Calculated properties

1. Ag$_2$Cu$_7$Al$_3$ intermetallic [#44], (010) face, 11.1-Å-thick slab: HSE06 hybrid DFT computed bandgap energy 0.00 eV
2. Hf$_5$SSe$_8$Te [#8]: HSE06+D3 computed minimum direct band gap 1.541 eV
3. BaCaMgZn intermetallic [#216], neutral barium-on-calcium antisite, 32-atom host supercell: HSE06 hybrid DFT electronic DOS in a window of about ±0.4 eV centered on the Fermi energy 0.727 states/eV per atom
4. HfRh$_6$Ga intermetallic [#123]: DFT (PBEsol) electronic DOS in a window of about ±0.4 eV centered on the Fermi energy 0.882 states/eV per atom
5. scandium indium nitride (Sc$_4$In$_3$N$_7$) [#44]: r2SCAN meta-GGA cell parameter a 3.237 Å, b-axis length 4.584 Å, cell length c 22.52 Å
6. MgZn2NiO4 [Cmmm]: OFR2 computed bandgap energy 1.35 eV
7. cobalt nickel indium antimonide (CoNiInSb) [#4], (100) face, 14.6-Å-thick slab: r²SCAN-L electron work function 4.37 eV
8. calcium magnesium tin oxide (CaMgSn$_2$O$_6$) [#146]: vdW-DF-C09 ΔH$_f$ -2.37 eV atom⁻¹
9. GaAl4N5 [Cm], neutral N vacancy (site 5 of 5), 50-atom cell: r2SCAN meta-GGA average outward displacement of the defect's nearest neighbors -0.010 Å, largest host-atom relaxation distance 0.094 Å
10. AgCu$_2$ intermetallic [#151], (0001) face, 13.0-Å-thick slab: MACE-MPA-0 (machine-learned potential) γ$_{surf}$ 0.90 J/m^2
11. orthorhombic ruthenium diboride, niobium replacing ruthenium, substituted fraction x = 1/8: HSE06 hybrid DFT electronic DOS in a window of about ±0.4 eV centered on the Fermi energy 0.134 states/eV per atom
12. Sc$_3$HfCu$_2$ intermetallic [#123], (110) face, 6.8-Å-thick slab: vdW-DF electron work function 2.87 eV
13. In$_2$Al$_2$PSb$_3$ [#8]: DFT (PBEsol) B$_0$ 53 GPa
14. Y$_6$As$_2$PTe$_3$ [#2]: DFT-LDA electronic DOS in a window of about ±0.4 eV centered on the Fermi energy 0.356 states/eV per atom
15. TiNb$_7$ intermetallic [#139], tungsten replacing niobium (site 1 of 3), substituted fraction x = 1/28: DFT (PBEsol) substitution energy -0.11 eV
16. ScSbSe$_3$ [#160], two-dimensional crystal, number of layers: 1: r²SCAN+D3(BJ) cleavage energy 0.39 J/m^2
17. Cd$_3$Zn$_2$Se$_3$S$_2$ [#8]: HSE06 hybrid DFT ΔH$_f$ -0.79 eV atom⁻¹
18. La2Pd4InSi3 [P-4m2], neutral La vacancy, 30-atom cell: r2SCAN meta-GGA electronic DOS in a window of about ±0.4 eV centered on the Fermi energy 0.517 states/eV per atom
19. FeCo2Pt5Ni2 [P4/mmm]: r2SCAN meta-GGA (remark: without LO-TO splitting) highest phonon wavenumber at q = 0 (without LO–TO splitting) 260 cm^-1
20. AgCuAl intermetallic [#107], (100) face, 7.8-Å-thick slab: r2SCAN meta-GGA electron work function 4.11 eV
21. La$_4$GeBiTe$_2$ [#10]: r2SCAN meta-GGA electronic DOS in a window of about ±0.4 eV centered on the Fermi energy 0.337 states/eV per atom
22. cesium potassium magnesium antimonide (CsKMg$_2$Sb$_2$) [#99], neutral cesium self-interstitial, 24-atom host supercell: r2SCAN meta-GGA computed max. energy gap near E$_F$ 1.321 eV, computed energy gap between occupied and unoccupied states 0.000 eV
23. TaW$_2$Mo$_8$ intermetallic [#12], (001) face, 11.9-Å-thick slab: r2SCAN meta-GGA electron work function 3.97 eV
24. strontium magnesium platinum germanide (SrMg$_2$PtGe) [#107], neutral germanium vacancy, 25-atom host supercell: r2SCAN meta-GGA electronic DOS in a window of about ±0.4 eV centered on the Fermi energy 0.386 states/eV per atom